{"formula": "CoAg2Cu (11-20) surface", "sg": "R3m, rhombohedral", "case": "d_slab = 4.1 Å", "xc": "HSE06", "magnetization M [μ_B/atom]": 0.55}
{"formula": "BaMn3As3 (0001) surface", "sg": "P63/m, hexagonal", "case": "d_slab = 10.2 Å", "xc": "optB88-vdW", "magnetization M [μ_B/atom]": 0.11}
{"formula": "Ba3FeTaNbO9", "sg": "P3m1, trigonal", "xc": "r2SCAN", "magnetization M [μ_B/atom]": 0.27}
{"formula": "TaCo5 (100) surface", "sg": "Cmmm, orthorhombic", "case": "d_slab = 3.6 Å", "xc": "r2SCAN", "magnetization M [μ_B/atom]": 1.27}
{"formula": "MnPt6Zn5 (010) surface", "sg": "Cmmm, orthorhombic", "case": "d_slab = 12.0 Å", "xc": "HSE06", "remark": "not the ground state", "magnetization M [μ_B/atom]": 0.38}
{"formula": "chromium gallium carbide (Cr2GaC)", "sg": "R-3m, rhombohedral", "case": "(11-20) slab, d_slab = 8.5 Å", "xc": "HSE06", "magnetization M [μ_B/atom]": 1.19}
{"formula": "Sc2RuIr", "case": "(110) slab, roughly 9 Å in thickness, outermost Ir sites occupied by Co", "xc": "PBEsol", "magnetization M [μ_B/atom]": 0.07}
{"formula": "V2TiO5 (010) surface", "sg": "Cmcm, orthorhombic", "case": "d_slab = 9.6 Å", "xc": "r2SCAN", "magnetization M [μ_B/atom]": 0.50}
{"formula": "Y6CoBr10", "sg": "P-1, triclinic", "xc": "HSE06", "magnetization M [μ_B/atom]": 0.06}
{"formula": "Cu2V2O7", "sg": "Fdd2", "xc": "HSE06", "remark": "not the ground state", "magnetization M [μ_B/atom]": 0.18}
{"formula": "MgNiN (110) surface", "sg": "P4/mmm, tetragonal", "case": "d_slab = 6.6 Å", "xc": "LDA", "remark": "doubtful", "magnetization M [μ_B/atom]": 0.04}
{"formula": "TiMnO4", "sg": "I-4m2, tetragonal", "xc": "PBEsol+SOC", "magnetization M [μ_B/atom]": 0.50}
{"formula": "Cd3CoO4", "sg": "Pm-3m", "xc": "PBEsol", "remark": "not the ground state", "magnetization M [μ_B/atom]": 0.38}
{"formula": "FeZn2", "sg": "I4/mmm, tetragonal", "xc": "r2SCAN", "magnetization M [μ_B/atom]": 0.88}
{"formula": "Ta3Ti3WCo5", "sg": "Imm2, orthorhombic", "xc": "TASK", "magnetization M [μ_B/atom]": 0.49}
{"formula": "cubic caesium silver iron chloride (110) surface", "case": "d_slab = 10.7 Å", "xc": "AM05", "remark": "not the ground state; doubtful: the smearing may have much effect on the result", "magnetization M [μ_B/atom]": 0.50}